Calculated properties

crystal; space group; case; method; cubic forces at classical thermal displacements percent of harmonic; four phonon percent of heat carrying phonons scattering; tunnelling percent of conductivity
BaGeOF4; Pbcm; at 300 K; r²SCAN; 16; 9; 12
CoPt3; Pm-3m; at 600 K; r²SCAN; 23; 12; 5
BiNi2BP2O10; P21/m; at 300 K; r²SCAN+U; 13; 8; 12
aluminum niobate; Pbcn; absolute temperature 300 K; r²SCAN; 13; 10; 14